When Sc2HfC2 in Immm, #71 is calculated with r2SCAN, the D_calc is 6.333 g/cm^3, the average nearest-neighbor distance ⟨dNN⟩ is 2.289 Å, the unit cell dimension a is 3.282 Å, the b lattice parameter is 4.659 Å, the length of lattice vector c is 10.03 Å and the ⟨d⟩ from the C site to its 6 NNs is 2.307 Å.
We ran r2SCAN on SrMgCu2Si2 in P-3m1, #164 and found that its D_calc is 4.477 g/cm^3, its average nearest-neighbor distance ⟨dNN⟩ is 2.599 Å, its unit cell dimension a is 4.159 Å, its length of lattice vector c is 7.308 Å and its ⟨d⟩ from the Cu site to its 7 NNs is 2.575 Å.
We ran PBEsol on CoFe7 in Fm-3m (remark: doubtful) and found that its D_calc is 9.326 g/cm^3, its average nearest-neighbor distance ⟨dNN⟩ is 2.419 Å, its unit cell dimension a is 6.843 Å and its ⟨d⟩ from the Fe site to its 12 NNs is 2.419 Å.
We ran r2SCAN on Hf3Pd in P4/mmm, #123 and found that its D_calc is 13.37 g/cm^3, its average nearest-neighbor distance ⟨dNN⟩ is 2.925 Å and its mean bond length at the Hf site for 14-fold coordination is 3.192 Å.
We ran r2SCAN on ZrTaVSi6 in P2, #3 and found that its D_calc is 6.252 g/cm^3, its average nearest-neighbor distance ⟨dNN⟩ is 2.540 Å, its unit cell dimension a is 4.747 Å, its b lattice parameter is 6.579 Å, its length of lattice vector c is 4.795 Å and its lattice angle β of the conventional cell is 119.3 deg.
We ran r2SCAN on MgZnSe2 in Pmma, #51 and found that its D_calc is 4.550 g/cm^3, its average nearest-neighbor distance ⟨dNN⟩ is 2.446 Å, its unit cell dimension a is 6.843 Å, its b lattice parameter is 3.904 Å, its length of lattice vector c is 6.766 Å and its ⟨d⟩ from the Zn site to its 3 NNs is 2.360 Å.
When SnZrSiGeO7 in P1, #1 is calculated with HSE06, the D_calc is 4.798 g/cm^3, the average nearest-neighbor distance ⟨dNN⟩ is 1.765 Å, the unit cell dimension a is 4.758 Å, the b lattice parameter is 5.634 Å, the length of lattice vector c is 5.679 Å and the ⟨d⟩ from the Zr site to its 6 NNs is 2.108 Å.
When Ta4Nb3W in P4/mmm, #123 is calculated with r2SCAN, the D_calc is 13.91 g/cm^3, the average nearest-neighbor distance ⟨dNN⟩ is 2.831 Å, the unit cell dimension a is 3.277 Å, the length of lattice vector c is 13.19 Å and the ⟨d⟩ from the W site to its 8 NNs is 2.802 Å.